Simulation summary

compound	case	theory	remark	result
free-standing (112) slab of tetragonal (P42/nmc) Hf0.5Zr0.5O2 with 8 cation layers	hkl for a 3.6 × 3.6 × 5.2 Å cell, Hf/Zr planes alternating, +3 O (peroxide) per face per 37 Å²	r2SCAN+rVV10	not checked against measurements; it may have no barrier to the lower form; only metastable	distance between cation planes 1 and 2, counting from the side with the higher vacuum potential 1.768 Å; distance between cation planes 2 and 3, counting from the side with the higher vacuum potential 1.795 Å; distance between cation planes 3 and 4, counting from the side with the higher vacuum potential 1.877 Å; distance between cation planes 4 and 5, counting from the side with the higher vacuum potential 1.748 Å; distance between cation planes 5 and 6, counting from the side with the higher vacuum potential 1.856 Å; distance between cation planes 6 and 7, counting from the side with the higher vacuum potential 1.844 Å
a free-standing (001) film of 6 cation layers cut from brookite (Pbca) TiO2	indexed on a 9.2 × 5.4 × 5.1 Å cell, with 5 H2O taken up on each face per 50 Å² cell	r2SCAN+rVV10	not checked against measurements; some molecules are loosely bound and turn easily; sensitive to the arrangement of H	distance between cation planes 1 and 2, counting from the side with the higher vacuum potential 2.551 Å; distance between cation planes 2 and 3, counting from the side with the higher vacuum potential 2.562 Å; distance between cation planes 3 and 4, counting from the side with the higher vacuum potential 2.555 Å; distance between cation planes 4 and 5, counting from the side with the higher vacuum potential 2.574 Å; distance between cation planes 5 and 6, counting from the side with the higher vacuum potential 2.547 Å
free-standing (001) slab of tetragonal (P42/nmc) ZrO2 with 6 cation layers	indexing cell 3.6 Å × 3.6 Å × 5.2 Å, O-to-NH substitution density of 1 per 26 Å² per side	r2SCAN+rVV10	not checked against measurements	cation-plane spacing d(1–2), numbered from the outermost plane, mean of top and bottom 2.616 Å; cation-plane spacing d(2–3), numbered from the outermost plane, mean of top and bottom 2.620 Å; cation-plane spacing d(3–4), numbered from the outermost plane, mean of top and bottom 2.614 Å
polar o-phase (Pca21) HfO2 (101) film with 8 layers of metal ions and vacuum on both sides	bulk P along [001], NH3 surface density of 3 per 36 Å² on each of the two faces	r2SCAN+rVV10	not checked against measurements; it may have no barrier to the lower form; only metastable	out-of-plane distance between metal-ion layers 1 and 2, numbered from the positively poled face 1.519 Å; out-of-plane distance between metal-ion layers 2 and 3, numbered from the positively poled face 1.922 Å; out-of-plane distance between metal-ion layers 3 and 4, numbered from the positively poled face 1.804 Å; out-of-plane distance between metal-ion layers 4 and 5, numbered from the positively poled face 1.842 Å; out-of-plane distance between metal-ion layers 5 and 6, numbered from the positively poled face 1.843 Å; out-of-plane distance between metal-ion layers 6 and 7, numbered from the positively poled face 1.905 Å
isolated Al2O3(001) slab of 6 cation layers built from the θ phase (C2/m)	indexed on a 11.8 × 2.9 × 5.6 Å cell, 2×1 cell, with 1 × (3 O replaced by 2 N) on each face per 34 Å² cell	r2SCAN+rVV10	not checked against measurements	cation-plane spacing d(1–2), numbered from the outermost plane, mean of top and bottom 2.436 Å; cation-plane spacing d(2–3), numbered from the outermost plane, mean of top and bottom 2.835 Å; cation-plane spacing d(3–4), numbered from the outermost plane, mean of top and bottom 2.605 Å
isolated slab of 5 cation layers cleaved from bulk Fm-3m fluorite CeO2 parallel to (111)	double-sided H2O adsorption, 7 per side per 51 Å² cell	r2SCAN+rVV10	not checked against measurements	cation-plane spacing d(1–2), numbered from the outermost plane, mean of top and bottom 3.138 Å; cation-plane spacing d(2–3), numbered from the outermost plane, mean of top and bottom 3.135 Å
free-standing rs-MgO(100) (bulk space group Fm-3m, thickness of 12 cation layers)	adsorbate-free	r2SCAN+rVV10	not checked against measurements	cation-plane spacing d(1–2), numbered from the outermost plane, mean of top and bottom 2.071 Å; cation-plane spacing d(2–3), numbered from the outermost plane, mean of top and bottom 2.098 Å; cation-plane spacing d(3–4), numbered from the outermost plane, mean of top and bottom 2.091 Å; cation-plane spacing d(4–5), numbered from the outermost plane, mean of top and bottom 2.093 Å; cation-plane spacing d(5–6), numbered from the outermost plane, mean of top and bottom 2.091 Å; cation-plane spacing d(6–7), numbered from the outermost plane, mean of top and bottom 2.092 Å
freestanding AlN thin film with (11-20) orientation and 5 cation layers derived from the wurtzite structure (P63mc)	adsorbate-free	r2SCAN+rVV10	not checked against measurements	cation-plane spacing d(1–2), numbered from the outermost plane, mean of top and bottom 1.325 Å; cation-plane spacing d(2–3), numbered from the outermost plane, mean of top and bottom 1.595 Å